Simulation summary

At the ωB97X-D3(BJ) level, gaseous TaCl5(thf)⁺ (doublet, cation of: pentachloro(tetrahydrofuran)tantalum) shows a largest Cl-Ta-O angle of 175 degrees.
At the ωB97X-D3(BJ) level, gaseous TaCl4(OiPr)⁺ (doublet, cation of: tetrachloro(isopropoxo)tantalum) shows a largest Cl-Ta-O angle of 106 degrees.